r²SCAN run on a-Ga-Zn-O (cation ratio Ga:Zn = 1:2), Zn atom (bonded to 4 O; 3.74 Å from the defect) at an O vacancy (charge 0; the missing O was bonded to 3 Ga; nearest metals Ga at 1.4 Å, Ga at 1.7 Å, Ga at 2.4 Å, Zn at 3.4 Å and Zn at 3.7 Å) (remark: not checked against measurements; a learned potential made the glass; includes a lasting rearrangement of the glass; with the core hole its sign may differ) finished: Zn 1s BE shift (initial state only) vs. mean Zn BE of the defect-free film = -0.27 eV, Zn 1s binding energy shift in the initial-state approximation, relative to the same atom without the defect = -0.28 eV
r²SCAN run on a-Ga-Zn-O (cation ratio Ga:Zn = 1:5), Zn atom (bonded to 5 O; 2.27 Å from the defect) at interstitial H (charge -1; as a hydroxyl; nearest metals Zn at 2.3 Å, Zn at 2.3 Å, Zn at 2.4 Å, Zn at 2.4 Å and Zn at 2.5 Å) (remark: not checked against measurements; a learned potential made the glass; it may ionize in a larger cell; metals trap two of the electrons, and in HSE06 such forms are almost never as stable as charge +1; includes a lasting rearrangement of the glass; without the cell's charged background, about 0.2 eV higher per unit of positive charge; with the core hole its sign may differ) finished: Zn 1s BE shift (initial state only) vs. mean Zn BE of the defect-free film = -0.44 eV, Zn 1s binding energy shift in the initial-state approximation, relative to the same atom without the defect = -0.25 eV